compound & symmetry & system & functional & remark & result \\
\hline
HfO2 & P42/nmc & B on Hf's site, with the pure elements as reservoirs & r2SCAN with HSE06 band edges & not checked against measurements & midgap formation energy 5.61 eV; thermodynamically stable charge state at EF = E_VBM + Eg/2 -1 e \\
HfZrO4 (hafnium zirconate) & P-1, triclinic & C atom occupying an O lattice site, ordered alloy, Wyckoff position 2i with 1 Hf, 2 Zr and 1 O neighbors at an average distance of 2.20 Å, chemical potentials of the pure elements & DFT-HSE06 & not checked against measurements & midgap formation energy 8.17 eV; thermodynamically stable charge state at EF = E_VBM + Eg/2 3 e; formation energy in the +4 charge state with the Fermi level at the valence band maximum -2.50 eV; formation energy in the +3 charge state with the Fermi level at the valence band maximum 0.00 eV; formation energy in the +2 charge state with the Fermi level at the valence band maximum 3.03 eV; formation energy in the +1 charge state with the Fermi level at the valence band maximum 6.07 eV \\
rutile TiO2 & P42/mnm & interstitial As, with the pure elements as reservoirs & r2SCAN with HSE06 band edges & a lower state may be missing; an unsure finite-size correction; not checked against measurements & midgap formation energy -1.06 eV; thermodynamically stable charge state at EF = E_VBM + Eg/2 5 e \\
tetragonal perovskite barium titanium oxide & - & C atom occupying a Ti lattice site, chemical potentials referenced to the elemental phases & r2SCAN with HSE06 band edges & the perfect host is probably unstable at 0 K; not checked against measurements & midgap formation energy 6.96 eV; thermodynamically stable charge state at EF = E_VBM + Eg/2 0.00 e \\
GeSi3 & P-4m2, tetragonal & Sr atom occupying a Si lattice site, ordered alloy, Wyckoff position 2g with 2 Si and 2 Ge neighbors at an average distance of 2.38 Å, chemical potentials of the pure elements & rev-vdW-DF2 with HSE06 band edges & not converged with the cell's size; not checked against measurements & midgap formation energy 2.50 eV; thermodynamically stable charge state at EF = E_VBM + Eg/2 0.00 e \\
hawleyite (cadmium(II) sulfide) & - & Ta atom occupying a Cd lattice site, chemical potentials referenced to the elemental phases & DFT-HSE06 & a hybrid suits this metal reservoir poorly; not checked against measurements & midgap formation energy 0.33 eV; thermodynamically stable charge state at EF = E_VBM + Eg/2 3 e; formation energy in the +3 charge state with the Fermi level at the valence band maximum -2.83 eV; formation energy in the +2 charge state with the Fermi level at the valence band maximum -1.76 eV; formation energy in the +1 charge state with the Fermi level at the valence band maximum -0.27 eV \\
zinc-blende aluminium phosphide & F-43m, cubic & Sb atom occupying an Al lattice site, chemical potentials referenced to the elemental phases & rev-vdW-DF2 with HSE06 band edges & not checked against measurements & midgap formation energy 2.88 eV; thermodynamically stable charge state at EF = E_VBM + Eg/2 1 e \\
quartz-type germanium oxide & - & C atom occupying a Ge lattice site, chemical potentials referenced to the elemental phases & rev-vdW-DF2 with HSE06 band edges & not checked against measurements & midgap formation energy 2.56 eV; thermodynamically stable charge state at EF = E_VBM + Eg/2 0.00 e \\
4H-SiC & P63mc & W on C's site, on the 2b site with 4 Si neighbours at a mean 1.88 Å, with the pure elements as reservoirs & r2SCAN with HSE06 band edges & not converged with the cell's size; not checked against measurements & midgap formation energy 9.16 eV; thermodynamically stable charge state at EF = E_VBM + Eg/2 1 e \\
2H-tungsten(IV) selenide & - & Na atom occupying a W lattice site, chemical potentials referenced to the elemental phases & r2SCAN+rVV10 with HSE06 band edges & not checked against measurements & midgap formation energy 3.60 eV; thermodynamically stable charge state at EF = E_VBM + Eg/2 -1 e \\
cubic yttrium(III) oxide & Ia-3, cubic & Ag atom occupying an Y lattice site, Wyckoff site 8a, coordination number 6 with O ligands, mean distance 2.28 Å, optimal growth conditions for this dopant, elemental-referenced chemical potentials 0 eV (Ag) and -8.04 eV (Y) & r2SCAN with HSE06 band edges & not checked against measurements & midgap formation energy 1.50 eV \\
zinc-blende GeSi & F-43m, cubic & Hf atom occupying a Si lattice site, chemical potentials referenced to the elemental phases & rev-vdW-DF2 with HSE06 band edges & not checked against measurements & midgap formation energy 2.11 eV; thermodynamically stable charge state at EF = E_VBM + Eg/2 0.00 e \\